Simulation summary

r2SCAN+rVV10 run on single Cu adatom on Al(111) with Pd in a quarter of its top layer (remark: this method missed its lab check on metal adatoms; the added element's arrangement is assumed; one such structure, met by chance) finished: E_ads relative to the isolated atom, incorporated or surface-restructured configuration = -3.608 eV